Calculated properties

r2SCAN+rVV10 run on α-cristobalite SiO2(101) with 4.9 single silanols per nm², reaction O-W(NtBu)2(NMe2)* + H2O + H2O → O-W(NtBu)2(OH)* + HNMe2 + H2O (co-reactant's ligand exchange; following O-H* + W(NtBu)2(NMe2)2 → O-W(NtBu)2(NMe2)* + HNMe2; the grafted W is bonded to one O of the surface), 1.63 nm² cell finished: vacuum-referenced highest occupied level of the unreacted slab = -5.58 eV, position of the initial slab's lowest empty electronic state relative to E_vac = -1.39 eV, change in the slab's outward dipole per supercell on going from the initial surface to the saddle point = 0.28 e Å